First-principles data

At the SevenNet-l3i5 (machine-learned potential) level, the (100) surface of Rb2BaSn2Se4 in C2/m (8.1 Å film) shows a γ$_{surf}$ of 0.11 J m⁻². At the revTPSS level, a tin substitutional on aluminum (Sn$_{Al}$) in hexagonal AlMgB$_{4}$ in P6/mmm (1 in 4) shows a density of states N(E) averaged over approximately E$_{F}$ ± 0.4 eV of 0.099 states/eV per atom. According to r2SCAN meta-GGA, a (001) film of CaRuO3 (about 8 Å thick, with Se for the outermost O) (remark: doubtful) has a work function Φ of 4.70 eV. According to r2SCAN+SOC, the (110) surface plane of orthorhombic Pt$_{2}$YCa in Amm2 (10.0 Å film) has a work function Φ of 3.25 eV. According to r2SCAN meta-GGA, the (11-20) surface of Pb2SnSTe2 in P3m1 (4.4 Å film) has a conduction band minimum below the vacuum level of 3.38 eV. According to HSE06 hybrid DFT, a silver substitutional on nickel (Ag$_{Ni}$) in Ni$_{2}$SiO$_{4}$ spinel (1 in 8) has a calculated largest energy gap near the Fermi level of 1.850 eV, a calculated electronic gap between occupied and empty levels of 1.272 eV, a total spin moment m$_{s}$ of the cell of 15 Bohr magnetons and a maximum site-projected spin moment of 1.749 Bohr magnetons. At the PBEsol+DMFT level, the (110) surface of ZrRuFeSn in F-43m (11.1 Å film) shows a largest persistent d-electron local moment in the paramagnet of 1.721 Bohr magnetons, a maximum instantaneous local moment of a d shell of 2.276 Bohr magnetons and a quasiparticle mass enhancement of 2.377. At the HSE06 hybrid DFT level, a tin substitutional on indium (Sn$_{In}$) (site 3 of 5) in triclinic Ga$_{2}$In$_{5}$P$_{7}$ in P1 (1 in 10) shows a calculated largest energy gap near the Fermi level of 1.326 eV and a calculated electronic gap between occupied and empty levels of 0.000 eV. According to r2SCAN meta-GGA, a neutral aluminum-on-gold antisite (Al$_{Au}$) (12-fold site) in tetragonal AlAg$_{3}$Au$_{4}$ in P4/mmm (32-atom cell, from the pure elements) has a ΔE$_{f}$ of -0.08 eV. At the HSE06 hybrid DFT level, orthorhombic In$_{4}$PdSr in Cmcm shows a bulk modulus K of 54 GPa. At the DFT (PBEsol) level, a lead substitutional on germanium (Pb$_{Ge}$) in tetragonal MnCoCaGe$_{2}$ in I$\bar{4}$m2 (1 in 10) shows a density of states N(E) averaged over approximately E$_{F}$ ± 0.4 eV of 0.617 states/eV per atom, a degree of spin polarisation around E$_{F}$ of -18.95 %, a total spin moment m$_{s}$ of the cell of 12 Bohr magnetons and a maximum site-projected spin moment of 2.506 Bohr magnetons. According to DFT (PBEsol), a bismuth substitutional on niobium (Bi$_{Nb}$) in tetragonal RhNb in P4/mmm (1 in 16) has a density of states N(E) averaged over approximately E$_{F}$ ± 0.4 eV of 0.793 states/eV per atom. According to HSE06 hybrid DFT, a hafnium substitutional on tin (Hf$_{Sn}$) in tetragonal SnCu$_{2}$MgTe$_{4}$ in I$\bar{4}$2m (1 in 4) has a ΔE$_{sub}$ of -1.08 eV. At the DFT (PBEsol) level, Cs2K2ZnSb2 in R-3m shows an enthalpy of formation of -0.41 eV/atom. At the DFT (PBEsol) level, a neutral tellurium-site vacancy (V$_{Te}$) in monoclinic Ge$_{2}$TeS$_{2}$ in Cc (30-atom cell, from the pure elements) shows a ΔE$_{f}$ of 0.71 eV. At the r2SCAN meta-GGA level, a bromine substitutional on selenium (Br$_{Se}$) (next to 2 Mo and 1 W) in a sheet of MoWS$_{2}$Se$_{2}$ (1 in 12) (remark: doubtful: the k-mesh, or the interpolation on it, may be too coarse) shows an average nearest-neighbor distance at the 3-coordinate dopant site of 2.630 Å.